With transition-state theory on HSE06-D3(BJ)//r2SCAN+rVV10, we obtain for the reaction O-H* + Ru(acac)2(CO)2 → O-Ru(acac)(CO)2* + Hacac (Ru(acac)2(CO)2 = bis(acetylacetonato)dicarbonylruthenium) at a full inhibitor layer of bis(dimethylamino)dimethylsilane (bound by SiMe2(NMe2)2 + H* → SiC4H12N* + C2H7N; 2.1 per nm²), less one molecule per cell, on a-SiO₂ with an OH site density of 4.1 sites/nm² (1.45 nm² surface unit cell, gas-phase pressure of 10 Pa) (remark: not checked against measurements; one patch of a glass that a learned potential made; the reference layer relaxed to a lower form; the slab has a lower form; with estimated vibrations) an Arrhenius activation energy E_a with the adsorbed state as initial state, T = 250 °C of 1.72 eV, a log k (base 10, k in s⁻¹) for the surface reaction from the adsorbed state at 250 °C of -4.9, a base-10 logarithm of the reverse rate coefficient in s⁻¹ at 250 °C of 8.8, an Arrhenius desorption energy E_des of the gaseous product, T = 250 °C of 0.69 eV, a log10 of the rate coefficient for desorption of the gaseous product in s⁻¹ at 250 °C of 12.2 and a log10 of the reaction probability per impingement at T = 250 °C of -13.3.